Relaxed structures from a DFT study of Rh(acac)(CO)2 adsorbed on Rh(211) precovered with 1.7 acac per nm²

They can include metastable forms and reference structures, such as a clean host or a free molecule. Learned potentials proposed many of the starting structures, and made any amorphous part.

A slab (C22H28O10Rh121), relaxed in rev-vdW-DF2 with the first 60 atoms held:
181
Lattice="13.4753 0 0 -2.6951 13.2031 0 0 0 27.5" pbc="T T F"
Rh 6.738 0 6
Rh -0.27 1.32 6
Rh 6.199 2.641 6
Rh -0.808 3.961 6
Rh 5.66 5.281 6
Rh -1.347 6.601 6
Rh 5.121 7.922 6
Rh -1.887 9.242 6
Rh 4.582 10.562 6
Rh -2.426 11.883 6
Rh 2.156 0.44 6.778
Rh 8.624 1.76 6.778
Rh 1.617 3.081 6.778
Rh 8.085 4.401 6.778
Rh 1.078 5.721 6.778
Rh 7.546 7.042 6.778
Rh 0.539 8.362 6.778
Rh 7.007 9.682 6.778
Rh 0 11.002 6.778
Rh 6.468 12.323 6.778
Rh 11.05 0.88 7.556
Rh 4.043 2.2 7.556
Rh 10.511 3.521 7.556
Rh 3.504 4.841 7.556
Rh 9.972 6.161 7.556
Rh 2.965 7.482 7.556
Rh 9.433 8.802 7.556
Rh 2.426 10.122 7.556
Rh 8.894 11.443 7.556
Rh 1.887 12.763 7.556
Rh 0 0 8.334
Rh 6.468 1.32 8.334
Rh -0.539 2.641 8.334
Rh 5.929 3.961 8.334
Rh -1.078 5.281 8.334
Rh 5.39 6.601 8.334
Rh -1.617 7.922 8.334
Rh 4.851 9.242 8.334
Rh -2.156 10.562 8.334
Rh 4.312 11.883 8.334
Rh 8.894 0.44 9.112
Rh 1.887 1.76 9.112
Rh 8.355 3.081 9.112
Rh 1.347 4.401 9.112
Rh 7.816 5.721 9.112
Rh 0.808 7.042 9.112
Rh 7.277 8.362 9.112
Rh 0.27 9.682 9.112
Rh 6.738 11.002 9.112
Rh -0.269 12.323 9.112
Rh 4.312 0.88 9.89
Rh 10.78 2.2 9.89
Rh 3.773 3.521 9.89
Rh 10.241 4.841 9.89
Rh 3.234 6.161 9.89
Rh 9.702 7.482 9.89
Rh 2.695 8.802 9.89
Rh 9.163 10.122 9.89
Rh 2.156 11.443 9.89
Rh 8.624 12.763 9.89
Rh 6.712 0 10.645
Rh 6.178 2.645 10.642
Rh 5.637 5.275 10.646
Rh 5.1 7.917 10.643
Rh 11.567 9.243 10.647
Rh 13.183 1.312 10.657
Rh 12.651 3.956 10.654
Rh 12.103 6.595 10.653
Rh 4.554 10.556 10.653
Rh 11.026 11.889 10.659
Rh 2.13 0.441 11.42
Rh 8.595 1.757 11.392
Rh 1.594 3.066 11.417
Rh 8.064 4.406 11.396
Rh 1.065 5.713 11.394
Rh 7.524 7.043 11.399
Rh 0.514 8.359 11.396
Rh 6.987 9.679 11.405
Rh -0.015 11.007 11.394
Rh 6.445 12.319 11.393
Rh 11.04 0.898 12.209
Rh 4.014 2.187 12.231
Rh 10.503 3.53 12.199
Rh 3.507 4.843 12.198
Rh 9.972 6.163 12.245
Rh 2.974 7.493 12.209
Rh 9.443 8.807 12.195
Rh 2.43 10.114 12.239
Rh 8.91 11.431 12.209
Rh 1.895 12.765 12.197
Rh 0.002 0 13.044
Rh 6.468 1.326 13.015
Rh 12.908 2.673 12.985
Rh 5.923 3.966 13.016
Rh -1.054 5.291 13.012
Rh 5.405 6.607 13.012
Rh -1.616 7.919 12.989
Rh 4.861 9.241 13.009
Rh -2.131 10.573 13.007
Rh 4.325 11.886 12.986
Rh 8.864 0.435 13.673
Rh 8.299 3.088 13.661
Rh 1.353 4.414 13.7
Rh 7.804 5.729 13.687
Rh 0.797 7.036 13.681
Rh 7.271 8.367 13.685
Rh 0.259 9.686 13.673
Rh 6.729 11.008 13.689
Rh -0.25 12.309 13.69
Rh 1.881 1.745 13.896
Rh 3.785 3.526 14.431
Rh 4.377 0.898 14.493
Rh 10.648 2.207 14.482
Rh 10.226 4.829 14.485
Rh 3.24 6.154 14.46
Rh 2.655 8.773 14.464
Rh 9.168 10.156 14.493
Rh 2.076 11.401 14.545
Rh 8.554 12.73 14.5
Rh 9.614 7.441 14.552
Rh 13.072 1.431 15.317
O 3.86 11.867 15.694
C 1.528 1.756 15.811
O 11.325 7.899 15.787
H 0.674 5.069 16.191
H 5.629 8.149 16.154
C 11.904 0.074 16.25
O 9.822 2.584 16.341
O 8.604 7.987 16.305
C 3.781 12.977 16.291
H 4.438 3.528 16.428
C 11.31 9.03 16.353
H 4.687 9.672 16.439
C 10.137 9.872 16.404
C 5.202 0.465 16.501
H 7.568 3.968 16.539
C 3.505 7.897 16.499
O 2.403 8.606 16.501
O 1.239 11.642 16.477
H 7.842 1.396 16.647
C 9.722 3.871 16.564
C 10.872 4.741 16.552
C 3.394 6.448 16.578
C 8.828 9.25 16.572
H 5.907 12.983 16.576
O 12.59 3.064 16.694
C 12.248 4.27 16.676
H -0.503 6.328 16.698
C 4.805 8.615 16.712
H -0.066 8.852 16.817
H -0.714 10.519 16.848
C 7.715 0.336 16.91
O 1.994 1.889 16.891
C -0.155 5.304 16.885
H 10.709 5.762 16.909
H 2.391 6.116 16.874
H 6.862 10.06 16.857
H 10.272 10.83 16.91
C 1.482 12.76 17.015
H 5.307 1.386 17.083
C 8.414 4.357 17.128
C 4.498 5.588 17.074
C -0.936 9.467 17.081
H 8.341 5.451 17.153
C 4.132 4.139 17.326
O 5.647 5.974 17.279
C 7.795 9.94 17.422
O 9.148 13.06 17.413
H 3.065 3.967 17.504
H 5.075 8.535 17.78
H 8.138 10.925 17.756
H 0.237 5.216 17.912
H 7.64 0.28 18.01
H 4.738 3.745 18.155
H 8.311 3.973 18.159
H -1.113 9.407 18.17
H 7.579 9.3 18.294
H -0.267 12.766 18.267
C 0.792 13.052 18.317
H 3.571 0.901 18.603
H 1.275 12.428 19.088

A slab (C22H28O10Rh121), relaxed in rev-vdW-DF2 with the first 60 atoms held:
181
Lattice="13.4753 0 0 -2.6951 13.2031 0 0 0 27.5" pbc="T T F"
Rh 6.738 0 6
Rh -0.27 1.32 6
Rh 6.199 2.641 6
Rh -0.808 3.961 6
Rh 5.66 5.281 6
Rh -1.347 6.601 6
Rh 5.121 7.922 6
Rh -1.887 9.242 6
Rh 4.582 10.562 6
Rh -2.426 11.883 6
Rh 2.156 0.44 6.778
Rh 8.624 1.76 6.778
Rh 1.617 3.081 6.778
Rh 8.085 4.401 6.778
Rh 1.078 5.721 6.778
Rh 7.546 7.042 6.778
Rh 0.539 8.362 6.778
Rh 7.007 9.682 6.778
Rh 0 11.002 6.778
Rh 6.468 12.323 6.778
Rh 11.05 0.88 7.556
Rh 4.043 2.2 7.556
Rh 10.511 3.521 7.556
Rh 3.504 4.841 7.556
Rh 9.972 6.161 7.556
Rh 2.965 7.482 7.556
Rh 9.433 8.802 7.556
Rh 2.426 10.122 7.556
Rh 8.894 11.443 7.556
Rh 1.887 12.763 7.556
Rh 0 0 8.334
Rh 6.468 1.32 8.334
Rh -0.539 2.641 8.334
Rh 5.929 3.961 8.334
Rh -1.078 5.281 8.334
Rh 5.39 6.601 8.334
Rh -1.617 7.922 8.334
Rh 4.851 9.242 8.334
Rh -2.156 10.562 8.334
Rh 4.312 11.883 8.334
Rh 8.894 0.44 9.112
Rh 1.887 1.76 9.112
Rh 8.355 3.081 9.112
Rh 1.347 4.401 9.112
Rh 7.816 5.721 9.112
Rh 0.808 7.042 9.112
Rh 7.277 8.362 9.112
Rh 0.27 9.682 9.112
Rh 6.738 11.002 9.112
Rh -0.269 12.323 9.112
Rh 4.312 0.88 9.89
Rh 10.78 2.2 9.89
Rh 3.773 3.521 9.89
Rh 10.241 4.841 9.89
Rh 3.234 6.161 9.89
Rh 9.702 7.482 9.89
Rh 2.695 8.802 9.89
Rh 9.163 10.122 9.89
Rh 2.156 11.443 9.89
Rh 8.624 12.763 9.89
Rh 6.181 2.637 10.644
Rh 12.115 6.596 10.648
Rh 11.572 9.237 10.646
Rh 4.029 13.198 10.646
Rh 13.185 1.316 10.652
Rh 12.64 3.959 10.657
Rh 5.635 5.279 10.655
Rh 5.102 7.918 10.652
Rh 4.556 10.557 10.661
Rh 11.025 11.883 10.654
Rh 2.136 0.44 11.391
Rh 8.614 1.75 11.415
Rh 1.583 3.084 11.409
Rh 8.066 4.393 11.395
Rh 1.05 5.72 11.432
Rh 7.529 7.04 11.388
Rh 0.53 8.351 11.418
Rh 6.983 9.682 11.395
Rh -0.021 10.994 11.395
Rh 6.44 12.322 11.428
Rh 11.045 0.873 12.201
Rh 4.036 2.207 12.205
Rh 10.519 3.534 12.241
Rh 3.506 4.822 12.24
Rh 9.98 6.166 12.181
Rh 2.978 7.482 12.168
Rh 9.431 8.808 12.206
Rh 2.431 10.13 12.246
Rh 8.896 11.43 12.241
Rh 1.89 12.765 12.182
Rh 0.011 0.006 13.033
Rh 6.486 1.335 12.982
Rh 12.926 2.635 13.025
Rh 5.939 3.962 13.01
Rh -1.08 5.289 13.041
Rh 5.406 6.603 13.025
Rh -1.581 7.931 12.999
Rh 4.847 9.229 13.029
Rh -2.155 10.568 12.998
Rh 4.298 11.88 13.019
Rh 1.856 1.759 13.69
Rh 8.358 3.105 13.686
Rh 1.318 4.374 13.718
Rh 7.794 5.72 13.675
Rh 0.813 7.045 13.75
Rh 7.246 8.352 13.685
Rh 0.248 9.707 13.697
Rh 6.708 10.961 13.684
Rh -0.299 12.326 13.674
Rh 8.855 0.448 13.76
Rh 4.311 0.87 14.426
Rh 9.717 7.474 14.43
Rh 10.773 2.191 14.457
Rh 3.768 3.482 14.489
Rh 10.196 4.864 14.509
Rh 3.226 6.122 14.471
Rh 2.649 8.839 14.507
Rh 9.146 10.086 14.481
Rh 2.1 11.469 14.502
Rh 8.541 12.737 14.491
O 8.301 0.199 15.802
H -2.024 10.995 16.016
H 7.045 2.967 16.197
H -0.98 9.55 16.204
H 6.177 0.79 16.342
H 11.597 7.427 16.33
C 5.131 1.117 16.371
O 10.849 1.773 16.421
O 10.033 5.436 16.446
C 3.569 6.257 16.359
Rh 1.743 7.188 16.386
C 10.552 7.751 16.366
C 2.843 8.914 16.445
C 10.353 9.189 16.432
O 1.897 12.011 16.443
C 4.152 0.063 16.515
C 11.315 0.537 16.504
H -0.062 0.992 16.522
C 4.934 2.552 16.491
H 6.007 4.421 16.453
C 9.578 6.688 16.517
C 7.752 12.569 16.486
O 3.773 3.124 16.557
O 9.194 9.767 16.566
C -1.89 10.051 16.565
C 6.301 12.667 16.554
C 6.173 3.375 16.735
H 7.491 6.2 16.669
H -0.619 12.777 16.674
O 0.871 5.416 16.879
H 12.336 3.574 17.046
H 8.169 11.695 16.994
C 2.803 0.247 17.149
C 12.693 0.395 17.1
H 2.461 1.287 17.078
C 8.224 6.866 17.148
H 7.878 7.904 17.084
H 10.32 12.551 17.12
O 4.304 6.107 17.267
O 3.348 9.486 17.339
H 5.831 10.782 17.416
H 4.507 11.973 17.524
H -1.741 10.292 17.632
C 5.594 11.846 17.587
O 0.524 8.158 17.733
H 0.383 3.133 17.847
H 6.402 3.342 17.816
C -0.012 5.223 17.791
C -0.483 3.807 17.901
H 12.678 0.784 18.134
H 8.295 6.573 18.211
H 0.185 13.166 18.215
C -0.529 6.209 18.646
C -0.236 7.575 18.591
H 5.961 12.094 18.596
H 12.424 3.629 18.822
H 12.243 5.882 19.411
H 11.531 8.623 19.38
C -0.874 8.492 19.608
H -0.381 9.471 19.593
H -0.806 8.058 20.616

A slab (C22H28O10Rh121), relaxed in rev-vdW-DF2 with the first 60 atoms held:
181
Lattice="13.4753 0 0 -2.6951 13.2031 0 0 0 27.5" pbc="T T F"
Rh 6.738 0 6
Rh -0.27 1.32 6
Rh 6.199 2.641 6
Rh -0.808 3.961 6
Rh 5.66 5.281 6
Rh -1.347 6.601 6
Rh 5.121 7.922 6
Rh -1.887 9.242 6
Rh 4.582 10.562 6
Rh -2.426 11.883 6
Rh 2.156 0.44 6.778
Rh 8.624 1.76 6.778
Rh 1.617 3.081 6.778
Rh 8.085 4.401 6.778
Rh 1.078 5.721 6.778
Rh 7.546 7.042 6.778
Rh 0.539 8.362 6.778
Rh 7.007 9.682 6.778
Rh 0 11.002 6.778
Rh 6.468 12.323 6.778
Rh 11.05 0.88 7.556
Rh 4.043 2.2 7.556
Rh 10.511 3.521 7.556
Rh 3.504 4.841 7.556
Rh 9.972 6.161 7.556
Rh 2.965 7.482 7.556
Rh 9.433 8.802 7.556
Rh 2.426 10.122 7.556
Rh 8.894 11.443 7.556
Rh 1.887 12.763 7.556
Rh 0 0 8.334
Rh 6.468 1.32 8.334
Rh -0.539 2.641 8.334
Rh 5.929 3.961 8.334
Rh -1.078 5.281 8.334
Rh 5.39 6.601 8.334
Rh -1.617 7.922 8.334
Rh 4.851 9.242 8.334
Rh -2.156 10.562 8.334
Rh 4.312 11.883 8.334
Rh 8.894 0.44 9.112
Rh 1.887 1.76 9.112
Rh 8.355 3.081 9.112
Rh 1.347 4.401 9.112
Rh 7.816 5.721 9.112
Rh 0.808 7.042 9.112
Rh 7.277 8.362 9.112
Rh 0.27 9.682 9.112
Rh 6.738 11.002 9.112
Rh -0.269 12.323 9.112
Rh 4.312 0.88 9.89
Rh 10.78 2.2 9.89
Rh 3.773 3.521 9.89
Rh 10.241 4.841 9.89
Rh 3.234 6.161 9.89
Rh 9.702 7.482 9.89
Rh 2.695 8.802 9.89
Rh 9.163 10.122 9.89
Rh 2.156 11.443 9.89
Rh 8.624 12.763 9.89
Rh 6.713 0 10.645
Rh 6.179 2.645 10.642
Rh 5.637 5.275 10.645
Rh 5.1 7.918 10.643
Rh 11.567 9.243 10.647
Rh 13.183 1.312 10.658
Rh 12.651 3.956 10.655
Rh 12.103 6.595 10.652
Rh 4.554 10.556 10.653
Rh 11.025 11.889 10.659
Rh 2.13 0.441 11.42
Rh 8.595 1.757 11.392
Rh 1.594 3.067 11.416
Rh 8.064 4.406 11.396
Rh 1.065 5.713 11.393
Rh 7.523 7.043 11.399
Rh 0.514 8.36 11.396
Rh 6.988 9.679 11.405
Rh -0.016 11.007 11.394
Rh 6.445 12.319 11.394
Rh 11.04 0.898 12.211
Rh 4.014 2.187 12.229
Rh 10.503 3.529 12.199
Rh 3.507 4.843 12.196
Rh 9.972 6.163 12.244
Rh 2.974 7.494 12.209
Rh 9.443 8.807 12.194
Rh 2.43 10.114 12.238
Rh 8.91 11.431 12.211
Rh 1.894 12.765 12.196
Rh 0.001 0.001 13.044
Rh 6.467 1.326 13.015
Rh 12.908 2.674 12.987
Rh 5.923 3.965 13.015
Rh -1.055 5.292 13.011
Rh 5.404 6.606 13.012
Rh -1.617 7.92 12.988
Rh 4.861 9.242 13.011
Rh -2.131 10.573 13.007
Rh 4.322 11.886 12.988
Rh 8.864 0.434 13.676
Rh 8.301 3.087 13.661
Rh 1.353 4.418 13.699
Rh 7.803 5.728 13.686
Rh 0.796 7.037 13.681
Rh 7.271 8.367 13.686
Rh 0.258 9.688 13.673
Rh 6.726 11.007 13.69
Rh -0.253 12.312 13.688
Rh 1.879 1.752 13.893
Rh 3.788 3.53 14.428
Rh 4.365 0.901 14.49
Rh 10.649 2.205 14.486
Rh 10.228 4.83 14.484
Rh 3.241 6.155 14.46
Rh 9.614 7.44 14.549
Rh 2.649 8.771 14.465
Rh 9.171 10.155 14.495
Rh 2.082 11.402 14.543
Rh 8.553 12.728 14.502
Rh 13.082 1.427 15.319
O 3.826 11.913 15.729
C 1.519 1.855 15.804
O 11.315 7.88 15.795
C 11.923 0.057 16.248
H 0.712 4.947 16.227
H 5.593 8.258 16.161
O 9.786 2.599 16.329
O 8.589 7.987 16.293
C 3.708 13.026 16.316
H 4.511 3.599 16.418
C 11.3 9.006 16.372
C 10.135 9.86 16.407
C 5.109 0.469 16.532
H 7.556 4.019 16.533
C 3.482 7.927 16.501
O 2.357 8.597 16.499
H 4.603 9.744 16.472
O 1.195 11.62 16.452
H 5.84 13.168 16.516
C 9.707 3.885 16.561
C 10.87 4.739 16.553
H -0.449 6.269 16.605
C 3.421 6.472 16.573
C 8.82 9.248 16.566
H 7.666 1.518 16.708
O 12.53 3.022 16.713
C 12.234 4.24 16.676
C 4.755 8.687 16.727
H 6.859 10.075 16.841
H -0.676 10.45 16.843
C 7.626 0.439 16.913
O 1.983 2.069 16.872
C -0.14 5.248 16.864
H 10.723 5.764 16.906
H 2.433 6.104 16.879
H -0.104 8.761 16.92
H 10.273 10.815 16.918
C 1.386 12.748 16.994
H 5.176 1.392 17.117
C 8.407 4.388 17.127
C 4.561 5.656 17.067
C -0.954 9.424 17.124
H 8.352 5.484 17.161
C 4.255 4.198 17.339
O 5.697 6.088 17.255
C 7.786 9.941 17.413
O 9.184 13.035 17.41
H 3.207 3.998 17.586
H 5.03 8.598 17.794
H 8.135 10.92 17.758
H 0.204 5.214 17.912
H 7.605 0.313 18.01
H 4.926 3.821 18.124
H -0.457 12.797 18.099
H 8.295 3.998 18.155
H -1.171 9.432 18.207
C 0.605 13.035 18.245
H 7.556 9.295 18.276
H 3.4 0.872 18.569
H 0.993 12.368 19.033

A slab (C22H28O10Rh121), relaxed in rev-vdW-DF2 with the first 60 atoms held:
181
Lattice="13.4753 0 0 -2.6951 13.2031 0 0 0 32.5" pbc="T T F"
Rh 6.738 0 6
Rh -0.27 1.32 6
Rh 6.199 2.641 6
Rh -0.808 3.961 6
Rh 5.66 5.281 6
Rh -1.347 6.601 6
Rh 5.121 7.922 6
Rh -1.887 9.242 6
Rh 4.582 10.562 6
Rh -2.426 11.883 6
Rh 2.156 0.44 6.778
Rh 8.624 1.76 6.778
Rh 1.617 3.081 6.778
Rh 8.085 4.401 6.778
Rh 1.078 5.721 6.778
Rh 7.546 7.042 6.778
Rh 0.539 8.362 6.778
Rh 7.007 9.682 6.778
Rh 0 11.002 6.778
Rh 6.468 12.323 6.778
Rh 11.05 0.88 7.556
Rh 4.043 2.2 7.556
Rh 10.511 3.521 7.556
Rh 3.504 4.841 7.556
Rh 9.972 6.161 7.556
Rh 2.965 7.482 7.556
Rh 9.433 8.802 7.556
Rh 2.426 10.122 7.556
Rh 8.894 11.443 7.556
Rh 1.887 12.763 7.556
Rh 0 0 8.334
Rh 6.468 1.32 8.334
Rh -0.539 2.641 8.334
Rh 5.929 3.961 8.334
Rh -1.078 5.281 8.334
Rh 5.39 6.601 8.334
Rh -1.617 7.922 8.334
Rh 4.851 9.242 8.334
Rh -2.156 10.562 8.334
Rh 4.312 11.883 8.334
Rh 8.894 0.44 9.112
Rh 1.887 1.76 9.112
Rh 8.355 3.081 9.112
Rh 1.347 4.401 9.112
Rh 7.816 5.721 9.112
Rh 0.808 7.042 9.112
Rh 7.277 8.362 9.112
Rh 0.27 9.682 9.112
Rh 6.738 11.002 9.112
Rh -0.269 12.323 9.112
Rh 4.312 0.88 9.89
Rh 10.78 2.2 9.89
Rh 3.773 3.521 9.89
Rh 10.241 4.841 9.89
Rh 3.234 6.161 9.89
Rh 9.702 7.482 9.89
Rh 2.695 8.802 9.89
Rh 9.163 10.122 9.89
Rh 2.156 11.443 9.89
Rh 8.624 12.763 9.89
Rh 6.182 2.637 10.645
Rh 12.112 6.597 10.646
Rh 5.098 7.917 10.649
Rh 11.568 9.24 10.648
Rh 4.032 13.198 10.647
Rh 13.184 1.314 10.655
Rh 12.639 3.957 10.655
Rh 5.635 5.281 10.653
Rh 4.56 10.558 10.656
Rh 11.023 11.883 10.658
Rh 2.133 0.439 11.395
Rh 8.614 1.75 11.414
Rh 1.583 3.074 11.402
Rh 8.065 4.394 11.393
Rh 1.049 5.71 11.405
Rh 7.522 7.041 11.39
Rh 0.524 8.363 11.393
Rh 6.979 9.682 11.396
Rh -0.029 11.001 11.396
Rh 6.442 12.325 11.429
Rh 11.048 0.875 12.204
Rh 4.038 2.2 12.204
Rh 10.514 3.536 12.239
Rh 3.507 4.809 12.222
Rh 9.977 6.17 12.183
Rh 2.964 7.479 12.186
Rh 9.428 8.81 12.21
Rh 2.426 10.156 12.214
Rh 8.895 11.434 12.245
Rh 1.889 12.773 12.179
Rh 0.02 0.008 13.039
Rh 6.49 1.333 12.987
Rh 12.934 2.646 13.025
Rh 5.936 3.96 13.009
Rh 12.387 5.289 13.036
Rh 5.394 6.601 13.04
Rh -1.583 7.934 12.996
Rh 4.842 9.235 13.033
Rh -2.149 10.565 13.013
Rh 4.301 11.883 13.024
Rh 1.862 1.765 13.693
Rh 8.347 3.101 13.681
Rh 1.333 4.402 13.703
Rh 7.786 5.723 13.668
Rh 0.798 7.042 13.696
Rh 7.24 8.356 13.684
Rh 0.28 9.69 13.695
Rh 6.71 10.963 13.687
Rh -0.289 12.319 13.684
Rh 8.869 0.449 13.762
Rh 4.321 0.87 14.434
Rh 3.173 6.168 14.418
Rh 9.713 7.476 14.435
Rh 2.651 8.771 14.42
Rh 10.779 2.203 14.451
Rh 3.767 3.503 14.492
Rh 10.179 4.862 14.503
Rh 9.143 10.089 14.485
Rh 2.117 11.44 14.514
Rh 8.564 12.743 14.488
O 8.361 0.201 15.827
H 7.027 3.116 16.179
H -0.974 9.364 16.227
H 6.222 0.873 16.329
H -1.925 10.878 16.302
C 5.168 1.171 16.363
O 10.829 1.852 16.423
O 9.79 5.383 16.421
H 11.488 7.263 16.446
C 10.466 7.657 16.421
O 2.004 12.043 16.444
C 4.221 0.087 16.515
C 11.347 0.644 16.513
H -0.062 1.222 16.471
C 4.936 2.602 16.499
H 5.94 4.503 16.547
H 7.295 6.34 16.521
C 9.418 6.659 16.496
C 10.358 9.097 16.502
C 7.839 12.64 16.517
C 6.383 12.652 16.544
O 3.766 3.156 16.569
O 9.239 9.756 16.568
C -1.833 9.861 16.705
H -0.534 12.742 16.709
C 6.154 3.449 16.765
H 7.797 7.982 17.044
H 8.297 11.786 17.027
C 12.75 0.574 17.063
H 2.502 1.265 17.093
C 8.053 6.917 17.073
H 10.444 12.751 17.061
C 2.876 0.237 17.169
H 4.618 11.659 17.269
H 6.156 10.736 17.481
C 5.687 11.733 17.507
H 6.418 3.35 17.834
H -1.631 9.925 17.789
H 12.743 0.956 18.099
H 8.046 6.567 18.121
H 0.282 13.17 18.236
H 5.812 12.118 18.534
O 3.768 6.527 19.768
O 4.731 2.477 20.164
C 3.547 5.716 20.554
C 4.148 3.226 20.818
Rh 3.189 4.431 21.831
O 2.106 5.785 22.893
O 2.793 3.013 23.234
H -0.068 7.038 23.752
C 1.456 5.559 23.976
C 2.07 3.163 24.283
H 1.593 1.092 24.523
C 0.686 6.744 24.497
H 1.366 7.599 24.619
C 1.413 4.34 24.668
C 1.956 1.928 25.137
H 0.188 6.531 25.449
H 2.955 1.649 25.504
H 0.821 4.306 25.581
H 1.286 2.072 25.992
